Simulation summary

1. w-aluminum nitride, at 6 GPa: DFT-PBEsol hole effective mass (harmonic mean over directions) 0.671 m0